GGA-PBEsol predicts that indium substituting for silver (InAg) (7-fold site) in Ag8LaTe6 (R-3, rhombohedral) (1 in every 16 substituted) has a substitution energy E_sub of -0.36 eV.
GGA-PBEsol gives nickel substituting for iron (NiFe) (12-fold site) in Al8Fe5 (I-43m, cubic) (1 in every 10 substituted) a substitution energy E_sub of -0.20 eV.
r2SCAN+SOC gives antimony substituting for selenium (SbSe) (site 3 of 4) in ZnCd5S2Se4 (Cm, monoclinic) (1 in every 12 substituted) (remark: doubtful: it includes the strain energy of another functional's geometry) a substitution energy E_sub of 2.58 eV.
r²SCAN gives S substituting for Te in AuCu2GeTe4 (I-42m) (1 in 16) a substitution energy E_sub of -0.18 eV.
r2SCAN+SOC predicts that zinc substituting for palladium (ZnPd) in L12 Pd3Ti (1 in every 24 substituted) has a substitution energy E_sub of 1.03 eV.
HSE06 predicts that platinum substituting for aluminum (PtAl) (site 4 of 7) in Al4Mo (Cm, monoclinic) (1 in every 24 substituted) has a substitution energy E_sub of -0.98 eV.
vdW-DF2 predicts that cerium substituting for lanthanum (CeLa) in ZnLa2BaS5 (I4/mcm, tetragonal) (1 in every 8 substituted) (remark: doubtful: it includes the strain energy of another functional's geometry) has a substitution energy E_sub of 0.44 eV.
r²SCAN gives aluminum substituting for zinc (AlZn) in ZnCu3Mg2 (P6_3/mmc, hexagonal) (1 in every 6 substituted) a substitution energy E_sub of -0.36 eV.
HSE06 gives calcium substituting for lanthanum (CaLa) in orthorhombic lanthanum indate (Pnma, orthorhombic) (1 in every 8 substituted) (remark: doubtful: it includes the strain energy of another functional's geometry) a substitution energy E_sub of 4.74 eV.
r²SCAN predicts that lead substituting for aluminum (PbAl) (site 1 of 2) in monocalcium aluminate (CaAl2O4) (P2_1/m, monoclinic) (1 in every 8 substituted) has a substitution energy E_sub of 8.30 eV.
GGA-PBEsol predicts that nickel substituting for vanadium (Ni_V) in B2 RuV (Pm-3m, cubic) (1 in every 16 substituted) has a substitution energy E_sub of -0.39 eV.
HSE06 predicts that arsenic substituting for sulfur (AsS) (next to 1 Ag and 3 In) in AIS (AgInS2) (Pmn2_1, orthorhombic) (1 in every 16 substituted) (remark: doubtful: it includes the strain energy of another functional's geometry) has a substitution energy E_sub of 1.02 eV.
r2SCAN+rVV10 predicts that tin substituting for mercury (SnHg) in wurtz-stannite HgCu2SiS4 (1 in every 4 substituted) has a substitution energy E_sub of 0.20 eV.
r2SCAN+D3(BJ)-ATM predicts that gold substituting for mercury (AuHg) (site 3 of 3) in Zn3Hg3SeTe5 (Pm, monoclinic) (1 in every 6 substituted) has a substitution energy E_sub of 0.71 eV.
vdW-DF2 gives iron substituting for molybdenum (FeMo) (site 1 of 2) in SnMo2S6 (P3m1, trigonal) (1 in every 8 substituted) (remark: doubtful) a substitution energy E_sub of 2.48 eV.
BEEF-vdW gives Ga substituting for Zn (next to 4 Ta and 8 Zn) in TaZn3 (P4/mmm) (1 in 24) (remark: doubtful: it includes the strain energy of another functional's geometry) a substitution energy E_sub of 0.25 eV.
GGA-PBEsol predicts that arsenic substituting for silicon (AsSi) in CuPt2SrSi2 (P-3m1, trigonal) (1 in every 8 substituted) (remark: doubtful: it relaxed to a cell whose proportions differ from the given one's by over 8%) has a substitution energy E_sub of 0.54 eV.
rMS-RPBEl gives mercury substituting for indium (HgIn) (site 1 of 4) in Al3In4PAs6 (R3m, rhombohedral) (1 in every 12 substituted) (remark: doubtful: it includes the strain energy of another functional's geometry) a substitution energy E_sub of 1.15 eV.
PET-OMat-S (machine-learned potential) predicts that B substituting for Sn in rock-salt SnSe (Fm-3m) (1 in 16) has a substitution energy E_sub of 1.87 eV.
rev-vdW-DF2 predicts that Br substituting for Se (site 2 of 3) in Pt5Se6Te4 (P-1) (1 in 12) (remark: doubtful: it includes the strain energy of another functional's geometry) has a substitution energy E_sub of 0.31 eV.
r2SCAN-L predicts that gallium substituting for aluminum (GaAl) (site 1 of 2) in Al3Ni2Y (P6/mmm, hexagonal) (1 in every 18 substituted) (remark: doubtful: it includes the strain energy of another functional's geometry) has a substitution energy E_sub of 0.21 eV.
MACE-MPA-0 (machine-learned potential) gives carbon substituting for oxygen (CO) (4-fold site) in HP-clinoenstatite magnesium metasilicate (1 in every 24 substituted) a substitution energy E_sub of 8.54 eV.
vdW-DF-cx gives arsenic substituting for vanadium (As_V) in D022 vanadium trialuminide (I4/mmm, tetragonal) (1 in every 9 substituted) (remark: doubtful: it includes the strain energy of another functional's geometry) a substitution energy E_sub of 2.80 eV.
r²SCAN predicts that Zn substituting for Mg in MgPt2 (I41/amd) (1 in 8) has a substitution energy E_sub of 0.83 eV.
mBEEF predicts that carbon substituting for boron (CB) (site 2 of 2) in boron disulfide (BS2) (P2_1/c, monoclinic) (1 in every 8 substituted) (remark: doubtful: it includes the strain energy of another functional's geometry) has a substitution energy E_sub of 3.45 eV.
r2SCAN+rVV10 predicts that nickel substituting for copper (NiCu) in CuAu-ordered copper aluminium diselenide (1 in every 8 substituted) has a substitution energy E_sub of 0.53 eV.
r2SCAN-L predicts that selenium substituting for boron (SeB) in niobium diboride (NbB2) (P-3m1, trigonal) (1 in every 36 substituted) (remark: doubtful: it includes the strain energy of another functional's geometry) has a substitution energy E_sub of 7.64 eV.
HSE06 gives Sc substituting for Zn in chalcopyrite ZnSnP2 (I-42d) (1 in 10) a substitution energy E_sub of -0.01 eV.
r²SCAN predicts that silver substituting for gold (AgAu) in Au2RhSr8 (C2/m, monoclinic) (1 in every 6 substituted) has a substitution energy E_sub of 1.25 eV.
HSE06 gives tungsten substituting for molybdenum (WMo) in GaCoMo (F-43m, cubic) (1 in every 8 substituted) (remark: doubtful: it includes the strain energy of another functional's geometry) a substitution energy E_sub of 0.19 eV.
optB88-vdW predicts that silver substituting for platinum (AgPt) in InPt2Mg (P4/mmm, tetragonal) (1 in every 16 substituted) (remark: doubtful: it includes the strain energy of another functional's geometry) has a substitution energy E_sub of 1.27 eV.
BLYP gives iridium substituting for cobalt (IrCo) in CoScCa3O6 (R-3c, rhombohedral) (1 in every 4 substituted) (remark: doubtful: it includes the strain energy of another functional's geometry) a substitution energy E_sub of 1.42 eV.